DFT results

| compound | symmetry | case | method | result |
|---|---|---|---|---|
| tetragonal Ge(0 0 1) | P43212 | 7.2 Å film, hydrogen-capped | PBE | nucleus-to-nucleus film thickness excluding hydrogen atoms 5.692 Å; smallest separation between two non-hydrogen atoms 2.443 Å |
| trigonal GaAl2P3(11-20) | P3m1 | 9.7 Å film | PBEsol | IP 5.6 eV |